First-principles data

Crystal & Case & Method & Remark & Mean energy of the second-lowest Ti d level in the conduction band (above the valence band edge) [eV] & Bottom of the second-lowest Ti d level in the conduction band (above the valence band edge) [eV] & Top of the second-lowest Ti d level in the conduction band (above the valence band edge) [eV] & Filling of the second-lowest Ti d level in the conduction band [%] & Share on Ti of the second-lowest Ti d level in the conduction band [%] \\
\hline
bulk SnO$_{2}$ (P42/mnm) in which Ti substitutes for 6.25 mol% of the Sn (dopant density 1.7×10²¹ cm⁻³) & neutral dopants arranged periodically, fixed undoped r2SCAN cell, without spin-orbit interaction & r2SCAN & not checked against measurements & 3.43 & 3.32 & 3.51 & 0.0 & 83 \\
InGaZnO$_{4}$ (R3m) with [Ti_In] = 7.7×10²⁰ cm⁻³ (6.25% of all In sites) & non-SOC calculation, crystal with distinct Ga and Zn layers, ordered array of charge-neutral dopants, undoped lattice constants from r2SCAN & LAK on r²SCAN geometries & not checked against measurements; dopant states pin the Fermi level, so the carrier count is an estimate & 3.05 & 2.93 & 3.18 & 0.0 & 81 \\